Simulation summary

| Compound | Space group | System | Theory | Remark | Result |
|---|---|---|---|---|---|
| an isolated pair of neutral F and Tc atoms | - | lowest electronic state found, relative to the separate atoms | scalar-relativistic r2SCAN | not checked against measurements; r2SCAN's free Tc atom has a configuration that isn't the lowest in CCSD(T) | interaction energy (0.8 Å apart) 130.7 eV; interaction energy (0.9 Å apart) 75.99 eV; interaction energy (1 Å apart) 44.84 eV; interaction energy (1.1 Å apart) 26.12 eV; interaction energy (1.2 Å apart) 14.55 eV; interaction energy (1.3 Å apart) 6.923 eV |
| amorphous Ta2O5 with 4.7×10¹⁴ OH/cm² | - | reaction Ru(tmm)(CO)3 → Ru(tmm)(CO)2* + CO (Ru(tmm)(CO)3 = tricarbonyl(trimethylenemethane)ruthenium) at a full inhibitor layer of trimethoxy(propyl)silane (bound by Si(nPr)(OMe)3 + H* → SiC5H13O2* + CH4O; 1.6 per nm²), 1.27 nm² cell | ωB97M-V//r2SCAN+rVV10 | not checked against measurements; an unconfirmed saddle; one patch of a glass that a learned potential made; the slab has a lower form | transition-state energy (relative to the separated reactants) 0.91 eV; activation barrier (from the adsorbed state) 1.63 eV; shift of the transition-state energy by the inhibitor (inhibited less uninhibited surface, each at its best site) 0.27 eV |
| amorphous InGaZnO4 with 6.9 OH per nm² | - | surface Ga atom (bonded to 3 O, and to F of the adsorbate; 1.2 Å below the adsorbate-free surface's top heavy atom) beside reacted HF (split into F (on Ga) and H (on O)), coverage 0.86 per nm² | r2SCAN ΔSCF on r2SCAN+rVV10 geometries | its lab check passed, but had no case like this; one small patch, and a learned potential made the glass; the surface is metastable, as it has a lower form; other products may be lower | core-level Ga 2p3/2 binding-energy shift (relative to the substrate's own line) 0.64 eV; initial-state part of the Ga 2p3/2 shift (relative to the substrate's own line) -0.02 eV; final-state (screening) part of the Ga 2p3/2 shift (relative to the substrate's own line) 0.66 eV |
| MoO2I(a) → MoOI(a) + O(a) on the Mo(321) facet | - | - | rev-vdW-DF2 | - | Mo-O distance in the transition state (breaking bond) 2.46 Å; magnitude of the transition state's imaginary frequency (rigid slab) 118 cm-1; net Bader charge on the adsorbate in the transition state -1.94 e; zero-point correction to the forward barrier -0.02 eV |
| reaction 3 Ni(acac)2(g) + AlCl3(g) + 9/2 H2(g) → Ni3Al(s) + 6 CH3CCC(CH3)O(g) + 3 HCl(g) + 6 H2O(g) | - | acac: acetylacetonate | CCSD(T) with measured sublimation enthalpies and rev-vdW-DF2's formation energy of the solid | - | reaction enthalpy at 298 K 11.61 eV |
| gaseous NbH2⁺ | - | quintet, rearranged, cation of: niobium dihydride | ωB97X-D3(BJ) | - | Hirshfeld charge on the Nb atom 0.86 e; Hirshfeld charge on each H atom 0.07 e; Hirshfeld spin population on the Nb atom 3.85; Hirshfeld spin population on each H atom 0.08 |
| C_i near the SiO2/4H-SiC(11-20) interface | - | 0.9 Å into the 4H-SiC from interface 1, bonded to 1 C + 2 Si at charge +2, bonded to 1 C + 3 Si at charge -2, Fermi level at the VBM of 4H-SiC, against graphite | r2SCAN | one site in one model; not converged with the cell's size; not checked against measurements | formation energy (charge -2) 9.30 eV |
| bare Ru(0001) slab | - | C atom (in CH3; bonded to 3 H, and to 3 Ru of the surface) of reacted AlMe2(OiPr) (split into C4H10AlO (on Ru) and CH3 (on Ru)), coverage 0.99 per nm² | PBEsol ΔSCF on r2SCAN+rVV10 geometries | its lab check passed, but had no case like this; other products may be lower | core-level C 1s binding energy (from the Fermi level, calibrated to one measured line) 284.27 eV |
| organosilicate glass (SiCOH) with CH3/Si = 1/3 (Si30C10O55H30 model) | - | one CO molecule, at one cell's bottleneck, centred 1.78 Å from the nearest atom of the undisturbed glass, closest contact O to H 2.46 Å | PBE0-D3(BJ) on r2SCAN+rVV10 geometries | not checked against measurements; the glass is a bond-switching model; the gas only turns or shifts at the saddle; the top is approximate, as no saddle converged | barrier to permeation (highest point of the easiest path through the glass, relative to the free gas) 0.00 eV; barrier to diffusion (highest point of the easiest path through the glass, relative to the lowest site) 0.24 eV |
| amorphous TiO2 with 4.1×10¹⁴ OH/cm² | - | bis(ethylcyclopentadienyl)ruthenium adsorbed on a full inhibitor layer of ethanol (bound by EtOH + OH* → C2H5O* + H2O; 4.1 per nm²), 1.46 nm² cell, gas at 10 Pa | transition-state theory on optB88-vdW//r2SCAN+rVV10 | not checked against measurements; one patch of a glass that a learned potential made; with estimated vibrations | log10 of the equilibrium fractional coverage by the intact molecule, ignoring reactions (250 °C) -5.6 |
| t-ZrO2:Sr (P42/nmc) with 3.12% Sr on the cation sublattice and 1.56% charge-compensating V_O on the O sublattice | - | clamped to the polar phase's (111) plane at +1% biaxial strain, in its own lowest orientation, one quasi-random Zr31SrO63 cell | r2SCAN+rVV10 | - | mean Bader charge of Sr 1.60 e; mean Bader charge of Zr 2.69 e; mean Bader charge of O -1.35 e |
| reaction 8 Al(CH3CH(CH2)CH3)3(g) + RuCl2(CO)3(g) → RuAl6(s) + 2 AlCl(g) + 12 CH3CH(CH3)CH3(g) + 12 CH3C(CH2)CH3(g) + 3 CO(g) | - | - | r2SCAN+rVV10//rev-vdW-DF2 | this method missed its lab check, putting depositions too far uphill | electronic reaction energy 1.69 eV; reaction free energy with each gas at 1 bar (200 °C) -13.41 eV; reaction free energy with each gas at 1 bar (300 °C) -16.36 eV; reaction free energy with each gas at 1 bar (400 °C) -19.26 eV |
| VCl4 | P21/c | - | rev-vdW-DF2 | not checked against measurements; open d shells are described poorly without a U | harmonic enthalpy of formation at 298 K (from solid V and Cl2 gas at 1 bar) -1.278 eV/atom |
| amorphous SiO2 with 4.1×10¹⁴ OH/cm² | - | reaction O-H* + Hf(OtBu)4 → O-Hf(OtBu)3* + tBuOH (Hf(OtBu)4 = tetrakis(tert-butoxo)hafnium) at a full inhibitor layer of (dimethylamino)trimethylsilane (bound by SiMe3(NMe2) + H* → SiC3H9* + C2H7N; 2.8 per nm²), 1.45 nm² cell, gas at 10 Pa | transition-state theory on ωB97M-V//r2SCAN+rVV10 | not checked against measurements; from a constrained structure, not a true saddle; one patch of a glass that a learned potential made; the slab has a lower form; with estimated vibrations | log10 of the net rate per site in s⁻¹, ignoring competing reactions (150 °C) -19.9; log10 of the net rate per site in s⁻¹, ignoring competing reactions (250 °C) -17.7; log10 of the net rate per site in s⁻¹, ignoring competing reactions (350 °C) -16.2 |
| the reaction NH3* + Cl* → NH2* + HCl* on Al-terminated Al3Ta(110) | - | - | RPBE//rev-vdW-DF2 | not checked against measurements | reaction energy (each species adsorbed separately) 0.99 eV |
| corundum (aluminium oxide) | - | P_Al defect, net spin 0 μB at charge 0 and 1 μB at charge -1 | HISS | this method missed its lab check | transition level above valence band (0/-1) 6.78 eV; transition level below conduction band (0/-1) 2.66 eV |
| an isolated pair of neutral Sc and Re atoms | - | lowest electronic state found, head-on collision, by centre-of-mass energy | scalar-relativistic MP2 | not checked against measurements | distance of closest approach (at 300 eV) 0.837 Å; distance of closest approach (at 1000 eV) 0.619 Å; distance of closest approach (at 3000 eV) 0.4423 Å |
| tetragonal P42/nmc HfO2 co-doped with Nb on 3.12% of cation sites and N on 1.56% of anion sites | - | stress-free, one quasi-random Hf31NbO63N cell | r2SCAN+rVV10 | not checked against measurements | mean optical permittivity 4.86 |
| an isolated pair of neutral Li and Sb atoms | - | lowest electronic state found, relative to the separate atoms | scalar-relativistic MP2 | not checked against measurements | interaction energy (0.1 Å apart) 10194.2 eV; interaction energy (0.125 Å apart) 7035.1 eV; interaction energy (0.15 Å apart) 5132.3 eV; interaction energy (0.2 Å apart) 3058.6 eV; interaction energy (0.25 Å apart) 1960.1 eV; interaction energy (0.3 Å apart) 1300.5 eV |
| CH2OH(a) → HCHO(a) + H(a) on the Rh(111) facet | - | - | harmonic transition-state theory on optB88-vdW//rev-vdW-DF2 | the same calculation in rev-vdW-DF2 missed its lab check on barriers | log10 of the forward rate constant in s⁻¹ (200 °C) 7.0; log10 of the forward rate constant in s⁻¹ (300 °C) 8.1; log10 of the forward rate constant in s⁻¹ (400 °C) 8.8; log10 of the backward rate constant in s⁻¹ (300 °C, per site at unit coverages) 5.7 |
| step in which adsorbed Al(CH3)2Cl2 and adsorbed NiCl react to give adsorbed Al(CH3)Cl2 and adsorbed Ni(CH3)Cl on Al/Ni-terminated NiAl(110) | - | - | harmonic transition-state theory on r2SCAN+rVV10//rev-vdW-DF2 | the same calculation in rev-vdW-DF2 missed its lab check on barriers; only an estimate, as no saddle converged | log10 of the forward rate constant in s⁻¹ (200 °C, per site at unit coverages) 5.3; log10 of the forward rate constant in s⁻¹ (300 °C, per site at unit coverages) 6.4; log10 of the forward rate constant in s⁻¹ (400 °C, per site at unit coverages) 7.2; log10 of the backward rate constant in s⁻¹ (300 °C, per site at unit coverages) -0.8 |
| the aqueous cleavage of the Si-N bond of Si(NH2)3-N(CH3)SiH3 (a cluster model of SiCN) by HF2⁻ | - | 3 further explicit waters, etchant at 1 mol/L, associative path | ωB97M-V/SMD//B3LYP-D4 | this method missed its lab check | electronic energy of the third intermediate relative to the separated reactants (adduct) -76.5 kJ/mol; electronic energy of the fourth transition state relative to the separated reactants (Si-N breaks) -67.4 kJ/mol; electronic energy of the product complex relative to the separated reactants -93.0 kJ/mol |
| amorphous Ga-Zn oxide (Ga:Zn = 5:1) | - | O atom (neighbours Ga at 1.86 Å (which has 3 O), Ga at 1.86 Å (5 O), Ga at 2.00 Å (6 O); 2.69 Å from the defect) at an O vacancy (charge +1; the missing O was bonded to 3 Ga; nearest metals Ga at 1.7 Å, Ga at 1.9 Å, Ga at 2.1 Å, Ga at 2.8 Å and Zn at 3.1 Å) | HSE06 on r2SCAN geometries | not checked against measurements; a learned potential made the glass; this form is never the stable one in HSE06 | isotropic ¹⁷O hyperfine coupling -53.7 MHz; principal ¹⁷O hyperfine value (smallest in size) -46.7 MHz; principal ¹⁷O hyperfine value (middle in size) -47.1 MHz; principal ¹⁷O hyperfine value (largest in size) -67.3 MHz |
| As2Se3 (arsenic(III) selenide) | C2/m | Sn_As defect, on the 4i site with 6 Se neighbours at a mean 2.68 Å, with the pure elements as reservoirs | HSE06 | not checked against measurements | formation energy with Fermi level in mid gap -0.63 eV; most stable charge with Fermi level in mid gap 1 e; formation energy with Fermi level at valence band top (charge +1) -1.14 eV; formation energy with Fermi level at valence band top (charge -1) 0.52 eV |
| monoclinic hafnium dioxide | - | nearest-neighbor Si_Hf–v_O pair, charge -1, spin 1/2, on the O site with 3 Hf at a mean 2.08 Å, about C1 symmetry, nucleus: Si with 2 O at 1.70 to 1.74 Å and 1 Hf at 2.75 Å, part of the defect and with the most spin | HSE06 | the isotropic part lacks core polarization | principal ²⁹Si hyperfine value (smallest in size) -723 MHz; principal ²⁹Si hyperfine value (middle in size) -733 MHz; principal ²⁹Si hyperfine value (largest in size) -919 MHz |
| zinc blende GaN with Dy on 8.33% of the cation sites | - | stress-free, one quasi-random Ga44Dy4N48 cell | PBEsol | not checked against measurements | lattice constant a 4.558 Å |
| Al-doped rutile TiO2 with 2 Al replacing Ti and 1 O vacancy per 16 formula units | - | lowest arrangement found, (110) film clamped to the lattice of MoO2, space group P1, the ideal rutile cell's axes a ≤ b, single domain at 0 K and fixed strain | LDA | the same calculation in r2SCAN+rVV10 missed its lab check; the rutile cell can't hold a distortion that may lower it; functionals disagree on whether it's polar; for one orientation of the dopants; the cell is polar, so this may be a frozen ferroelectric's response; r2SCAN+rVV10 missed a lab check of how strain shifts anatase's soft mode; undoped rutile TiO2 comes out much too soft | polarization induced by 1 MV/cm (normal to the film, in the softer sense) 3.86 μC/cm²; energy density stored at 1 MV/cm (normal to the film, in the softer sense) 1.92 J/cm³ |
| gas-phase dissociative ionization e⁻ + AlCl(NEtMe) → AlCl + NEtMe⁺ (rearranged) + 2 e⁻ | - | - | CCSD(T)//ωB97X-D3(BJ) | not checked against measurements | thermochemical threshold energy at 0 K 7.11 eV |
| Cu(111) (clean surface) | - | inhibitor layer of methanethiol (bound by MeSH → CH3S* + ½ H2), 1.48 nm² cell | r2SCAN+rVV10 | this method missed its lab check on layers' densities and losses | saturation coverage (until sites run out or further molecules gain over 0.9 eV less than the first) 6.1 molecules per nm² |
| clean TiN(100) surface | - | reaction [C4H9O3P]H* + Hf(NMe2)4 → [C4H9O3P]Hf(NMe2)3* + HNMe2 (Hf(NMe2)4 = tetrakis(dimethylamido)hafnium) at a full inhibitor layer of butylphosphonic acid (bound by BuPO3H2 → PC4H10O3* + ½ H2; 5.6 per nm²), less one molecule per cell,, 1.78 nm² cell, gas at 10 Pa | transition-state theory on optB88-vdW//r2SCAN+rVV10 | not checked against measurements; an unconfirmed saddle; with estimated vibrations | log10 of the net rate per site in s⁻¹, ignoring competing reactions (150 °C) -18.1; log10 of the net rate per site in s⁻¹, ignoring competing reactions (250 °C) -16.1; log10 of the net rate per site in s⁻¹, ignoring competing reactions (350 °C) -14.7 |
| regular Si-O bond near the interface of orthorhombic Hf0.5Zr0.5O2(100) on amorphous SiO2 | - | 0.6 Å into the amorphous SiO2 from interface 1, total charge 0, reaction: Si-O + H2 → Si-H + H-O | r2SCAN+rVV10 | one path at one site in one model; may include a change elsewhere in the stack; not checked against measurements | energy of the initial state relative to the neutral site alone and H2 in the gas -0.16 eV; energy of the transition state relative to the neutral site alone and H2 in the gas 2.62 eV; energy of the final state relative to the neutral site alone and H2 in the gas 2.05 eV |
| nitrogen adatom layer on the silicon-terminated TaSi2(10-12) surface | - | 1.53 nm² cell | r2SCAN+rVV10//rev-vdW-DF2 | not checked against measurements; the surface itself rearranges; at best metastable in rev-vdW-DF2; lies above a mixture of thinner and denser layers in rev-vdW-DF2; may be far too high, as forms that rebuild the surface were set aside | mean formation energy per adsorbate (11.1 per nm², against N2(g)) -0.97 eV; mean formation energy per adsorbate (13.8 per nm², against N2(g)) -0.85 eV |